Calculated properties

a Si dangling bond (backed by three N) near the interface of Si3N4 on the polar faces of GaN (1.0 Å into the amorphous Si3N4 from interface 2, the N face, (000-1), of GaN against Si3N4, total charge 0, reaction: Si• + H2O → Si-OH + H) was studied in r2SCAN+rVV10 + transition-state theory with a kT/h prefactor (remark: one path at one site in one model; the released atom ends up bonded, not free; not checked against measurements), where its log10(k<sub>f</sub>/s⁻¹) with zero-point energy correction at 125 °C equals 11.0 and its log10(k<sub>f</sub>/s⁻¹) with zero-point energy correction at 400 °C equals 12.0.
Within r2SCAN+rVV10, the reaction Sn (second layer) + Ge (top layer) → Sn (top layer) + Ge (second layer) (direct exchange between the top two layers; the two bonded atoms swap places directly, with no adatom or vacancy to help) on clean Si(001)-2×1, with its top layer of Ge (2.36 nm² cell) (remark: not checked against measurements; a bare dimer is flat rather than buckled in some state) is found to have a Δ<sub>r</sub>E of -0.27 eV and a reaction energy into the product at the optimal site identified of -0.39 eV.
Within HSE06 on r2SCAN geometries, an O atom (bonded to 2 In and 1 Ga; 3.07 Å from the defect) at interstitial H (charge +1; as a hydroxyl; nearest metals In at 2.5 Å, In at 2.7 Å, In at 2.7 Å, Zn at 2.7 Å and Ga at 2.7 Å) in InGaZnO<sub>4</sub> quenched into the amorphous state at 3 K ps⁻¹ (remark: such values missed their lab check; a learned potential made the glass) is found to have a C_Q(¹⁷O) of 5.08 MHz.
Within r2SCAN+rVV10, single Al adatom on suspended monolayer 1H (trigonal prismatic) MoS<sub>2</sub> with one Mo site occupied by Re (where the atom settles on the sheet) is found to have a QTAIM charge of Al of 1.03 e, a Hirshfeld spin moment of Al of 0.00 μ_B, a net spin moment of 0 μ_B, a distance of closest approach between Al and S atoms of 2.52 Å and a distance of closest approach between Al and Mo atoms of 3.25 Å.
atomic F adsorbed on Ir(111) was studied in r2SCAN+rVV10//rev-vdW-DF2 (remark: the same calculation in rev-vdW-DF2 missed its lab check), where its E<sub>ads</sub> (negative if bound) equals -3.52 eV and its formation energy with HF(g) and H<sub>2</sub>(g) as reference states equals 0.16 eV.
(La, W) co-doped monoclinic HfO<sub>2</sub> (P21/c) with 12.5% La and 6.25% W on the cation sites (no applied stress, one SQS realization with cell contents Hf<sub>26</sub>La<sub>4</sub>W<sub>2</sub>O<sub>64</sub>) was studied in r2SCAN+rVV10 (remark: the monoclinic phase is strongly distorted), where its mean atomic charge of La from Bader analysis equals 2.16 e, its mean atomic charge of Hf from Bader analysis equals 2.72 e, its mean atomic charge of W from Bader analysis equals 3.16 e and its mean atomic charge of O from Bader analysis equals -1.34 e.
the pre-reaction complex of the gas-phase ligand exchange MoOCl<sub>3</sub> + AlH<sub>3</sub> → MoH(O)Cl<sub>2</sub> + AlH<sub>2</sub>Cl (2S+1 = 2) was studied in r2SCAN-D4//ωB97X-D3(BJ) (remark: not checked against measurements), where its enthalpy relative to the separated reactants at 298 K equals -130.5 kJ mol⁻¹.
Within HSE06, an O vacancy near the interface of Al2O3 on Si(001) (5.4 Å into the amorphous Al2O3 from interface 1, the upper (001) face of Si against Al2O3, at a site bonded to 4 Al) (remark: one site in one model; this method missed its lab check) is found to have an A<sub>iso</sub>(27Al) of the atom with the highest spin population, q = +1 of 320.7 MHz.
CHCHCHCHCC(a) → CCHCHCHCC(a) + H(a) on the Si-terminated (112) face of the tetragonal polymorph of WSi<sub>2</sub> was studied in rev-vdW-DF2 (remark: not checked against measurements; the surface itself rearranges), where its reaction energy with each species adsorbed separately equals -0.10 eV.
the gas-phase ion-pair formation e⁻ + Si(OH)2(OEt)2 → Si(OH)2(OEt)⁺ + OEt⁻ + e⁻ was studied in r2SCAN-D4//ωB97X-D3(BJ) (remark: not checked against measurements), where its thermodynamic threshold (T = 0 K) equals 9.92 eV.
A germanium-on-phosphorus substitution (Ge<sub>P</sub>) in zinc-blende InP (defects of charge -1 at 1 × 10²⁰ cm⁻³, no scattering by free electrons or holes) was studied in PBEsol (partly with r2SCAN force constants) + T-matrix and Boltzmann transport (remark: the same calculation in r2SCAN missed its lab check on dopants that give free carriers), where its mean phonon-defect scattering rate τ⁻¹ at 0.5 THz from the mass perturbation V<sub>M</sub> alone equals 0.0080 ns⁻¹, its mean phonon-defect scattering rate τ⁻¹ at 1 THz from the mass perturbation V<sub>M</sub> alone equals 0.20 ns⁻¹, its mean phonon-defect scattering rate τ⁻¹ at 1.5 THz from the mass perturbation V<sub>M</sub> alone equals 2.9 ns⁻¹, its mean phonon-defect scattering rate τ⁻¹ at 2 THz from the mass perturbation V<sub>M</sub> alone equals 4.4 ns⁻¹ and its mean phonon-defect scattering rate τ⁻¹ at 3 THz from the mass perturbation V<sub>M</sub> alone equals 0.56 ns⁻¹.
a 180° domain wall on the (010) plane of Pca2_1 HfO<sub>2</sub> (with the tetragonal pattern reversed and the polar layers shifted by half a cell, strained across the polar axis by 0% along a and -1.5% along b) was studied in r2SCAN+rVV10 (remark: not checked against measurements), where its theoretical energy band gap (of a single domain, on the supercell's k-mesh) equals 5.00 eV, its theoretical energy band gap (with the walls, on the supercell's k-mesh) equals 4.34 eV, its ΔE<sub>v</sub> (relative to single domain) equals 0.39 eV and its conduction band minimum relative to that of a single domain equals -0.26 eV.
Within HSE06-D3(BJ)//r2SCAN+rVV10, the reaction O-GaMe2* + H2O + H2O → O-GaMe(OH)* + CH4 + H2O (co-reactant's ligand exchange; following O-H* + GaMe3 → O-GaMe2* + CH4; the grafted Ga is bonded to one O and one OH of the surface) on α-cristobalite SiO<sub>2</sub>(101) surface with a single-silanol density of 4.9 nm⁻² (A = 1.63 nm² per surface cell) (remark: r2SCAN+rVV10 missed its lab check on barriers) is found to have a transition-state energy relative to the adsorbed state of 1.28 eV, an apparent activation energy (TS relative to the separated reactants) of -0.28 eV and an energy barrier of the reverse surface reaction, from adsorbed products of 1.84 eV.
Within rev-vdW-DF2, an antiparallel bilayer of HfSe2 in AbC AcB stacking (under a vertical pressure of 2 GPa, sites lettered from the bottom, anions in capitals) (remark: not checked against measurements) is found to have a change in electrostatic potential from the bottom vacuum to the top vacuum of 98.2 mV, a wavenumber of the rigid-layer shear mode of 16.2 cm^-1, a rigid-layer compressional mode frequency of 37.8 cm^-1 and an avg. ESP at upper-layer atoms minus avg. ESP at lower-layer atoms of 80.9 mV.
Within RPBE//rev-vdW-DF2, SiFI(a) → SiF(a) + I(a) on the Si-terminated (10-12) face of TaSi<sub>2</sub> (remark: not checked against measurements; the surface itself rearranges) is found to have a reaction energy with each species adsorbed separately of -0.66 eV.
Within HSE06 ΔSCF on r2SCAN geometries, the silicon self-interstitial (Si<sub>i</sub>) in 4H-SiC (4H polytype, charge +2, atom: C with 5 Si at 1.86 to 2.05 Å, 1.9 Å from the defect) (remark: such values missed their lab check) is found to have a ΔE<sub>B</sub>(C 1s) relative to the same site in the perfect lattice of 1.98 eV and a C 1s core-level shift with respect to the site-averaged pristine bulk value of 1.95 eV.